r²SCAN ΔSCF on r²SCAN+rVV10 geometries predicts that a C atom (bonded to 3 H and C; one of 8 alike) of intact adsorbed Ti(OiPr)4 on bare α-Al2O3(0001) (coverage 0.73 per nm²) (remark: not checked against measurements) has a core-level C 1s binding-energy shift (relative to C bonded to 3 H and C in gaseous Ti(OiPr)4) of -0.14 eV, an initial-state part of the C 1s shift (relative to C bonded to 3 H and C in gaseous Ti(OiPr)4) of 0.66 eV and a final-state (screening) part of the C 1s shift (relative to C bonded to 3 H and C in gaseous Ti(OiPr)4) of -0.80 eV.
HSE06 + one-dimensional multiphonon theory predicts that Bi on Ge's site next to a vacancy of Ge in diamond-cubic Ge [Fd-3m] (net spin 1 μB at charge -2 and 0 μB at charge -3) (remark: depends on the cell's size; other routes probably dominate; such values missed their lab check badly, and real capture can be far faster) has an electron capture cross section by direct multiphonon emission at 300 K for the defect in charge state -2 of 5.4e-18 cm², an electron capture cross section by direct multiphonon emission at 150 K for the defect in charge state -2 of 3.1e-19 cm², an electron capture cross section by direct multiphonon emission at 450 K for the defect in charge state -2 of 1.6e-17 cm², a direct multiphonon electron capture coefficient at 300 K for the defect in charge state -2 of 1.4e-10 cm³/s and a thermal activation energy of σ_n near 300 K, electron capture at q = -2 of 0.08 eV.
harmonic transition-state theory on rev-vdW-DF2 gives the reaction NH* + O* → OH* + N* on Al/Co-terminated CoAl(110) (remark: this method missed its lab check on barriers) a log10 of the site-normalized forward rate constant in s⁻¹ at unit coverages, 200 °C of -0.9, a log10 of the site-normalized forward rate constant in s⁻¹ at unit coverages, 300 °C of 1.6, a log10 of the site-normalized forward rate constant in s⁻¹ at unit coverages, 400 °C of 3.3 and a log10 k_b (s⁻¹ per site, unit coverages) at 300 °C of 5.4.
HSE06 ΔSCF on r²SCAN+rVV10 geometries gives a C atom (in a molecule with no bond to the surface; bonded to 3 H and N; one of 2 alike) of intact adsorbed SiMe3(NMe2) on Si(100)-(2×1), with one OH and one H on each dimer, and every OH on the same side of the row (coverage 0.85 per nm²) (remark: not checked against measurements) a ΔE_B(C 1s) relative to C bound to one N and 3 H in gaseous (CH3)3SiN(CH3)2 of -0.78 eV.
r²SCAN-D4//ωB97X-D3(BJ) gives gas-phase dissociative attachment (e + GeH₃(OH) → OH⁻ + GeH₃) (remark: not checked against measurements) a thermochemical threshold E_th(0 K) of 2.45 eV.
DFT (r2SCAN) gives a Zn atom (bonded to 4 O; 2.38 Å from the defect) at an O vacancy holding two H (charge +2; as one H on metal and a hydroxyl; the missing O was bonded to 2 Ga and 1 Zn; nearest metals Ga at 1.8 Å, Zn at 2.0 Å, Ga at 2.7 Å, Zn at 3.1 Å and Zn at 3.6 Å) in low-density a-InGaZnO₄ (ρ = 5.24 g/cm³) (remark: such values missed their lab check; a learned potential made the glass) a zinc-67 quadrupolar coupling C_Q of -29.5 MHz and a η (EFG) of 0.52.
r²SCAN-D4/SMD//B3LYP-D4 predicts that the aqueous cleavage of the Si-N bond of Si(OH)3-NHSiH3 (a cluster model of silicon nitride) by HO2⁻ (keeping its O-O bond) (3 additional explicit water molecules, 1 M etchant, associative mechanism) (remark: this method missed its lab check; ωB97M-V's Si-N barriers are far below those from measured etch rates) has a free energy of activation ΔG_act (25 °C, max. rise from reactants or any prior minimum) of 45.4 kJ mol⁻¹ and a log10 of the Eyring rate constant per bond (s⁻¹) at 25 °C and 1 M etchant of 4.8.
DFT-PBEsol gives the surface step with line direction [1-10] on the (110) plane of RuAl [No. 221] (1 ML step without reconstruction, from vicinal (5 5 -1) (w_terrace = 14.9 Å), 2nd most stable step-edge termination at mid-range μ in PBEsol, CN_min = 7 (Ru), ΔN_Al = −0.5 per period referenced to bulk and terraces, at the 9-coordinate Al site, neighbour cutoff 3.09 Å) a z − z_bulk (z along the outward normal of the vicinal surface) of 0.02 Å and an average bond length change relative to bulk of -0.4 %.
hybrid DFT (HSE06) gives an O atom (bonded to 1 H at 0.99 Å, 1 Ga at 1.96 Å and 1 Zn at 2.21 Å; bonded to the added H; 4.0 Å into the amorphous InGa3Zn2O8 from the interface) at W on Ga's site with added H (charge +3; spin moment 1 μB; 2.7 Å into the amorphous InGa3Zn2O8 from the interface) in a stack of amorphous Al₂O₃/amorphous InGa₃Zn₂O₈ heterostructure (remark: one small model of the interface; includes a wider rearrangement of the stack; a lower structure may be missing) a ground-state O partial charge from intrinsic atomic orbitals of -0.85 e.
PBEsol on HSE06 geometries predicts that Co incorporated on the Ga sublattice (Co_Ga) in β-Ga₂O₃ (charge +1, spin 1/2, on the Ga site with 6 O at a mean 2.00 Å, about Cs symmetry, nucleus: Ga with 4 O at 1.82 to 1.90 Å, 3.3 Å from the atom with the most spin) (remark: the isotropic part lacks core polarization) has a Fermi contact term for ⁶⁹Ga of 7.58 MHz and a ⁶⁹Ga anisotropic hyperfine parameter b (A∥ = a + 2b) of 1.76 MHz.
r²SCAN+rVV10 gives the reaction HfCp(OMe)3 → C8H13HfO3* + H* (by C-H scission; HfCp(OMe)3 = (cyclopentadienyl)trimethoxohafnium) on Cu (111), bare (A = 0.88 nm² per cell) (remark: this method missed its lab check on barriers; crowded by its periodic images) an E_a from the adsorbed state of 1.17 eV and an apparent activation energy relative to the separated reactants of -0.17 eV.
r²SCAN with HSE06 band edges predicts that Se on C's site in 3C-SiC [F-43m] (in the growth that favours it most, with chemical potentials relative to the elements of -0.77 eV for Se and -0.59 eV for C) (remark: not converged with the cell's size; not checked against measurements) has an E_f(q = +2, E_F = E_VBM) of 0.39 eV, an E_f(q = +1, E_F = E_VBM) of 2.37 eV and a defect formation enthalpy with the Fermi energy at midgap of 2.61 eV.
RPBE//r²SCAN+rVV10 predicts that the reaction YCl3* + NH3(g) → YCl3(NH3)* at a top Y atom (originally bonded to 5 O) on bare bixbyite Y2O3(111) (1.94 nm² cell) (remark: not checked against measurements; a state may be metastable) has a reaction energy of ligand uptake of 0.14 eV.
HSE06 ΔSCF on r²SCAN+rVV10 geometries predicts that a Zr atom (in C6H17N2OZr; bonded to 2 N and O, and to 2 O of the surface) of the adsorbed product of the step O-Zr(NEtMe)3* + H2O → O-Zr(NEtMe)2(OH)* + HNEtMe (earlier: Zr(NEtMe)4 binds at O-H and loses NEtMe as HNEtMe) on α-cristobalite SiO₂(101) surface with 4.9 single silanol groups per nm² (adsorption density 0.61 nm⁻²) (remark: not checked against measurements; the product may have lower forms; less sure for a transition metal in a compound) has a core-level Zr 3d5/2 binding-energy shift (relative to Zr bonded to 4 N in gaseous Zr(NEtMe)4) of 1.18 eV.
PBE0-D3(BJ)//ωB97X-D3(BJ) gives gas-phase negative ion formation via e⁻ + InH(OH₂) → In(OH₂) + H⁻ (remark: not checked against measurements) a thermochemical threshold E_th(0 K) of 1.92 eV.
PBE0-D3(BJ)//ωB97X-D3(BJ) predicts that the gas-phase dissociative ionization e⁻ + InMe(NMe2) → InMe⁺ + NMe2 + 2 e⁻ (remark: not checked against measurements) has a thermochemical threshold E_th(0 K) of 8.31 eV.
r²SCAN+rVV10 predicts that one N2 molecule in organosilicate glass (SiCOH) with 25% of its bridges as Si-CH₂-Si (Si₃₂C₁₆O₄₈H₃₂ model) (at the diffusion bottleneck of one supercell, ring containing 12 Si, 3 C and 9 O, centred 1.72 Å from the nearest atom of the undistorted network, closest approach N···H 2.23 Å) (remark: not checked against measurements; the glass is a bond-switching model) has a permeation barrier (highest point on the lowest-barrier path through the glass, relative to the free gas) of 0.21 eV, a diffusion barrier (highest point on the lowest-barrier path through the glass, relative to the lowest-energy site) of 0.45 eV and a ZPE correction to the permeation barrier of 0.03 eV.
DFT (r2SCAN) predicts that an O atom (bonded to 1 In and 3 Zn; 3.92 Å from the defect) at interstitial H (charge -1; as H on metal; nearest metals Zn at 1.6 Å, Zn at 1.9 Å, Zn at 2.4 Å, Zn at 2.4 Å and Zn at 2.9 Å) in amorphous indium-zinc oxide (1:5 In:Zn) (remark: not checked against measurements; a learned potential made the glass; usually not the lowest form at this charge; without the cell's charged background, about 0.2 eV higher per unit of positive charge; with the core hole its sign may differ) has an initial-state contribution to the O 1s binding energy shift from the average over O atoms in the defect-free film of -0.19 eV and an initial-state O 1s core-level binding energy shift relative to the same atom in the defect-free structure of -0.03 eV.
DFT (r2SCAN) gives a Σ17(410) symmetric grain boundary with a [001] tilt axis in FCC Ag a nearest-neighbor Ag-Ag distance (shortest) of 2.67 Å.
r²SCAN+rVV10 gives a shorted capacitor of wurtzite AlN (0001) between Ni(110) electrodes (8 cation planes thick, fcc Ni strained to fit the film, abrupt single-domain model) (remark: not checked against measurements) an electrode ε_2 (lower principal value, matched to film, tensile +) of -3.7 % and a major principal strain imposed on the electrode to fit the film (positive in tension) of 1.7 %.
RPBE on r²SCAN+rVV10 geometries gives one Sr atom on free-standing monolayer 1H-MoS2 with one S vacancy in the upper face (remark: the same calculation in r2SCAN+rVV10 missed its lab check; an electronic state is unsure) an E_TS (through-sheet penetration, free atom = 0) of 6.00 eV and an energy relative to an adatom on the pristine sheet at the transition state for passing through of 6.55 eV.
BEEF-vdW on rescaled rev-vdW-DF2 geometries gives As_Si in IrSi(011) (Si termination, depth 4.5 Å) (indexed with b < a < c) (remark: the same calculation in rev-vdW-DF2 missed its lab check on pure metals; a whole plane shifted sideways, so it may depend on the slab's size) an As-on-Si defect formation energy E_f (chemical potentials: gas-phase AsH₃ − 3/2 H₂ for As, elemental solid for Si) of 0.30 eV.
DFT (r2SCAN) predicts that the N interstitial (Nᵢ) in MnP-type NiSi [No. 62] (in the lowest-energy configuration along its migration path) (remark: a rival form or path lies close; not checked against measurements) has a lowest principal value of the force dipole tensor (positive when it dilates the crystal) of 7.0 eV, a middle principal value of the elastic dipole tensor P_ij (positive = expands the crystal) of 9.4 eV and a P_1 (elastic dipole principal values ordered P_1 ≥ P_2 ≥ P_3, positive for dilatation of the crystal) of 15.3 eV.
r²SCAN+rVV10 gives a free-standing (111) slab of monoclinic (P21/c) ZrO₂ with 5 cation layers (double-sided H₂O adsorption, 2 per side per 49 Å² cell) (remark: this method missed its lab check) a surface energy (mean of both faces, relative to the crystal and free H2O at 0 K) of 0.47 J/m² and a reaction energy per H₂O taken up by the bare film (negative if exothermic) of -1.686 eV.
rev-vdW-DF2 gives the reaction CH3CHCH3* → CH3CHCH2* + H* on Al-terminated Al3Ti(110) (remark: not checked against measurements) a reaction energy for separately adsorbed reactants and products of 0.51 eV.
r²SCAN+rVV10 predicts that polar orthorhombic (Pca21) Hf0.5Zr0.5O2 with Ti on 6.25% of the cation sites (clamped to the polar phase's (111) plane at -3% biaxial strain, in its own lowest orientation, one quasi-random Hf15Zr15Ti2O64 cell) (remark: not checked against measurements) has a calculated electronic band gap (counting any defect levels) of 3.50 eV.
DFT (LDA) gives rutile-structured TiO₂ with Ti-site co-substitution of 1 Al and 1 Ta per 8-f.u. supercell (film orientation: (110), biaxial strain: -2%, space group: Cm, configuration: lowest in energy found) (remark: not checked against measurements; for one orientation of the dopants) a calculated electronic band gap of 1.98 eV.
a mean-field microkinetic model on r²SCAN+rVV10//rev-vdW-DF2 (worse than guessing on published processes) predicts that thermal ALD of TiAl on Al-terminated γ-TiAl(110) from TiCpCl3, then Al(CH3)2Cl, then H2 (doses: 10 Pa for 2 s then 100 Pa for 10 s then 100 Pa for 10 s, with 5 s purges) (remark: this model missed its lab check; the model has no sink for the precursor's carbon, so any that stays limits growth; saturation is unsure, as dense layers rebuild the surface; the slab's lower magnetic state isn't used; no growth of TiAl, with solid TiC favoured; that may be false, as this functional puts deposition too far uphill) has a net areal density of Al atoms added per cycle at 100 °C of 0.00 atoms/nm² and a net areal density of Ti atoms added per cycle at 100 °C of 0.00 atoms/nm².
PBEsol (partly with r²SCAN force constants) + T-matrix and Boltzmann transport gives the Ni interstitial (Niᵢ) in c-BAs (1 × 10²⁰ neutral defects per cubic centimeter) (remark: the same calculation in r2SCAN missed its lab check) a lattice thermal conductivity reduction at 300 K of 83 % and a defect-induced thermal resistivity at 300 K of 4.0 m K/kW.
HSE06 (partly with r²SCAN force constants) + T-matrix and Boltzmann transport predicts that Sb incorporated on the P sublattice (Sb_P) in zinc-blende AlP (1 × 10²⁰ neutral defects per cubic centimeter) (remark: the same calculation in r2SCAN missed its lab check) has a lattice contribution to thermal conductivity at 300 K including boundary scattering with L_b = 20 nm of 10.9 W/(m·K), a lattice contribution to thermal conductivity at 300 K including boundary scattering with L_b = 100 nm of 21.1 W/(m·K) and a lattice contribution to thermal conductivity at 300 K including boundary scattering with L_b = 1000 nm of 32.2 W/(m·K).
HSE06 (relaxed in HSE06) gives an O vacancy occupied by two H in amorphous In-Ga-Zn oxide with In:Ga:Zn = 1:3:2 (site-averaged value) (remark: a learned potential made the glass; not checked against measurements) a lowest activation energy E_a for forming H₂ from two metal–hydrogen bonds in one step (charge 0) of 1.41 eV and a minimum elementary-step reaction barrier from two metal-coordinated H to one metal-coordinated H plus a hydroxyl (defect charge 0) of 1.48 eV.
a collision-limit estimate on r²SCAN-D4//PBE0-D3(BJ) gives the gas-phase reaction [Mg(NHMe)2]2 → 2 Mg(NHMe)2 (remark: not checked against measurements) a common logarithm of an upper bound on the high-pressure-limit rate constant in s⁻¹ at 200 °C of -8.8, a common logarithm of an upper bound on the high-pressure-limit rate constant in s⁻¹ at 300 °C of -3.8 and a common logarithm of an upper bound on the high-pressure-limit rate constant in s⁻¹ at 400 °C of -0.4.